{"formula": "TaPt6Sn", "sg": "P4/mmm, no. 123", "xc": "DFT-r2SCAN", "compression modulus [GPa]": 237}
{"formula": "La4Ga2N", "sg": "C2/m", "xc": "DFT-r2SCAN", "compression modulus [GPa]": 53}
{"formula": "RbCl3", "sg": "Pnma, no. 62", "xc": "r2SCAN+rVV10", "compression modulus [GPa]": 16}
{"formula": "Hf2Pd3Cu2", "sg": "C2/m, no. 12", "xc": "DFT-r2SCAN", "compression modulus [GPa]": 169}
{"formula": "Ag2Mg3F8", "sg": "C2/m, no. 12", "xc": "DFT-r2SCAN", "compression modulus [GPa]": 64}
{"formula": "CaGeS2", "sg": "Pmc2_1, no. 26", "xc": "DFT-r2SCAN", "compression modulus [GPa]": 46}
{"formula": "MnZr3Se6", "sg": "R-3, no. 148", "xc": "DFT-r2SCAN", "compression modulus [GPa]": 52}
{"formula": "monoclinic chlorate of potash", "xc": "DFT-r2SCAN", "compression modulus [GPa]": 19}